## C5Ta2Zr3 (No. 12), substitutional Hf on the Ta site, substitution level 1/6
HSEsol+SOC results
DOS near E_F (about ±0.4 eV): 0.194 states/eV per atom

## ε-Fe, substitutional Ni, substitution level 1/36
DFT-r2SCAN results
DOS near E_F (about ±0.4 eV): 0.939 states/eV per atom
spin polarization near the Fermi level: -71.58 %
net spin magnetisation per cell: 96.45 Bohr magnetons
largest local spin magnetic moment μ_spin: 2.878 Bohr magnetons

## Cr3Hf2Si (No. 194), substitutional La on the Hf site, substitution level 1/12
optB88-vdW results
DOS near E_F (about ±0.4 eV): 0.903 states/eV per atom

## stannite-type Cu2S4SnZn, substitutional Be on the Sn site, substitution level 1/4
sX-LDA results
calculated largest spacing between adjacent energy levels near the Fermi level: 0.891 eV
calculated electronic gap between occupied and empty levels: 0.000 eV
largest local spin magnetic moment μ_spin: 0.152 Bohr magnetons

## AsMnO6Sr2 (No. 87)
PBEsol+DMFT results
maximum dynamically screened moment of a d shell in the paramagnetic state: 3.773 Bohr magnetons
maximum instantaneous local moment of a d shell: 3.885 Bohr magnetons

## beta-B3Si, substitutional Co on the B site (site 4 of 4), substitution level 1/48
DFT-PBEsol results
remark: doubtful: the cell isn't fully relaxed
substitutional energy: 2.24 eV

## Ba2Bi2Sn (No. 36)
DFT-PBEsol results
ΔE_f: -0.74 eV per atom

## Cs2PtF4Cl2 (I4/mmm), (100) surface, 10.4 Å film
DFT-HSE06 results
VBM depth below vacuum: 7.78 eV

## KGeVCl6 (P312)
PET-OMat-S (machine-learned potential) results
minimum optical phonon frequency ω_min at the Γ point (imaginary modes negative): 20.76 cm⁻¹

## Be2CdS4Te4Zn5 (No. 8)
DFT-PBEsol results
ΔE_f: -0.55 eV per atom

## ordered TiI2.5Br0.5 (No. 38)
optB88-vdW results
ΔE_f: -1.39 eV per atom

## Au2BiNi6SbSn4 (No. 1)
DFT-r2SCAN results
ΔE_f: -0.10 eV per atom

## BaCaZn, film with its surfaces parallel to the (100) planes, thickness ≈ 14 Å, indices referred to the ordered cell, Sr substituted for the outermost Ca
HISS+SOC results
DOS near E_F (about ±0.2 eV): 0.814 states/eV per atom

## CsLaTe2 (No. 166), neutral La vacancy defect, 28-atom simulation cell
DFT-r2SCAN results
net spin magnetisation per cell: 3 Bohr magnetons
largest local spin magnetic moment μ_spin: 0.347 Bohr magnetons

## PdSi2Zr2 (No. 71), (100) facet, d_slab = 7.6 Å
DFT-HSE06 results
work function φ: 3.72 eV

## Mg2AgInSe4 (Cm), (010) surface, 4.3 Å film
DFT-PBEsol results
calculated direct band gap: 1.947 eV

## La2Cu6P3 (P-62m)
PET-OMat-S (machine-learned potential) results
single-crystal elastic constant C44: 64.22 GPa
VRH Poisson's ratio: 0.272
isotropic aggregate V_P: 5.096 km s⁻¹
transverse elastic wave velocity in the polycrystal: 2.851 km s⁻¹
elastic-constant Debye temperature T_D: 371.4 K

## ordered Hg0.6Zn0.4Te (No. 8), substitutional Cl on the Te site (site 4 of 5), substitution level 1/15
r2SCAN+D3(BJ) results
calculated electronic gap between occupied and empty levels: 0.000 eV

## Br6Cu2Mo (No. 148), 2D form, layer count 1
HSE06+D3(BJ) results
VBM depth below vacuum: 6.63 eV

## Bi2PtSr6 (No. 189), (10-10) facet, d_slab = 15.2 Å
DFT-r2SCAN results
DOS near E_F (about ±0.2 eV): 0.610 states/eV per atom

## Ge2LaMn6Sn4 (No. 191), (10-11) facet, d_slab = 4.1 Å
DFT-PBEsol results
surface energy: 1.47 J/m2

## Co3FeNbZr (No. 160)
PET-OMat-S (machine-learned potential) results
K_0: 163 GPa

## RuSn3Sr (No. 107), substitutional Ga on the Sn site (6-fold site), substitution level 1/15
DFT-PBEsol results
remark: doubtful: the cells may differ in a second way, such as a distortion that only some of them made, so their differences needn't come from the stated change
DOS near E_F (about ±0.4 eV): 0.592 states/eV per atom

## Sc2SiSe (Cmcm)
DFT (LDA) results
DOS near E_F (about ±0.2 eV): 0.488 states/eV per atom